Task: estimate the r2SCAN+rVV10 result for niobium disulfide (NbS₂) (P1, no. 1) (layer: kind 2 of 3).
Answer: exfoliation energy 22.7 meV/Å², exfoliation energy 74 meV/atom, exfoliation energy from a better stacking 24.6 meV/Å², layer states at Fermi level 0.64 per eV per atom and layer work function 5.45 eV

Task: estimate the r2SCAN+rVV10 result for the (101) surface of neodymium(III) telluride (Nd₂Te₃) (Pnma, no. 62) (outermost layer Te, subsurface Te and Te) (remark: 4f levels left out).
Answer: tensile surface stress averaged over directions 0.7 N/m

Q: What does HSE06 hybrid DFT give for a Ga vacancy complexed with F at an interstitial site in hexagonal gallium nitride (remark: v_Ga–F_i(0) can rearrange into a lower defect; v_Ga–F_i can rearrange into a lower defect)?
A: The transition level above valence band (+1/0) is 1.10 eV, the transition level below conduction band (+1/0) is 2.09 eV, the transition level above valence band (0/-1) is 1.58 eV and the transition level below conduction band (0/-1) is 1.62 eV.

Task: estimate the r2SCAN with HSE06 band edges result for Hf-site Eu in OII-hafnium oxide.
Answer: transition level above valence band (0/-1) 0.94 eV, transition level below conduction band (0/-1) 4.04 eV, transition level above valence band (-1/-2) 3.89 eV and transition level below conduction band (-1/-2) 1.09 eV